CaPd$_{3}$ (R$\bar{3}$m, rhombohedral) by r²SCAN -> colour CIELAB (L*) 82, colour CIELAB (a*) 0.00, colour CIELAB (b*) 8, colour CIELAB (C*) 8
SrLaMg$_{10}$ (Pmmm, orthorhombic) by r²SCAN -> colour CIELAB (L*) 86, colour CIELAB (a*) 1, colour CIELAB (b*) -2, colour CIELAB (C*) 3
V$_{2}$IrSi (Immm, orthorhombic) by r²SCAN -> colour CIELAB (L*) 79, colour CIELAB (a*) 1, colour CIELAB (b*) 0.00, colour CIELAB (C*) 1
Ga$_{3}$Sn$_{5}$ (Cmmm, orthorhombic) by r²SCAN -> colour CIELAB (L*) 94, colour CIELAB (a*) -1, colour CIELAB (b*) -2, colour CIELAB (C*) 2
TiV$_{6}$Mn$_{2}$ (C2/m, monoclinic) by r²SCAN -> colour CIELAB (L*) 82, colour CIELAB (a*) -1, colour CIELAB (b*) 2, colour CIELAB (C*) 3
LaYBi (I4/mmm, tetragonal) by r2SCAN+rVV10 -> colour CIELAB (L*) 72, colour CIELAB (a*) 2, colour CIELAB (b*) 4, colour CIELAB (C*) 4
Li15Pd4 (I-43d) by r²SCAN -> colour CIELAB (L*) 85, colour CIELAB (a*) 4, colour CIELAB (b*) 11, colour CIELAB (C*) 11
Mn$_{2}$CoAl$_{3}$ (P4/mmm, tetragonal) by r²SCAN -> colour CIELAB (L*) 75, colour CIELAB (a*) 2, colour CIELAB (b*) 3, colour CIELAB (C*) 4
MnAu$_{4}$ (Immm, orthorhombic) by r²SCAN -> colour CIELAB (L*) 77, colour CIELAB (a*) 4, colour CIELAB (b*) 1, colour CIELAB (C*) 4
Sr2Ni4GaGe3 (P-4m2) by r²SCAN -> colour CIELAB (L*) 80, colour CIELAB (a*) 1, colour CIELAB (b*) 15, colour CIELAB (C*) 15
Sc$_{2}$Pd$_{9}$Pt (P4/mmm, tetragonal) by r²SCAN -> colour CIELAB (L*) 78, colour CIELAB (a*) -3, colour CIELAB (b*) -5, colour CIELAB (C*) 6
Pt$_{4}$Cu$_{3}$Ge (I4/mmm, tetragonal) by r²SCAN -> colour CIELAB (L*) 80, colour CIELAB (a*) 2, colour CIELAB (b*) 1, colour CIELAB (C*) 3
NaCd$_{4}$As$_{3}$ (R$\bar{3}$m, rhombohedral) by r²SCAN -> colour CIELAB (L*) 67, colour CIELAB (a*) 7, colour CIELAB (b*) -7, colour CIELAB (C*) 10
trigonal nickel gold telluride (Ni2AuTe3) (P-3m1) by r²SCAN -> colour CIELAB (L*) 82, colour CIELAB (a*) 0.00, colour CIELAB (b*) 3, colour CIELAB (C*) 3
CaGa$_{3}$ (P6$_{3}$/mmc, hexagonal) by r²SCAN -> colour CIELAB (L*) 87, colour CIELAB (a*) 0.00, colour CIELAB (b*) 3, colour CIELAB (C*) 3
Mg6Ag2Zn (Immm) by r²SCAN -> colour CIELAB (L*) 94, colour CIELAB (a*) -1, colour CIELAB (b*) 0.00, colour CIELAB (C*) 1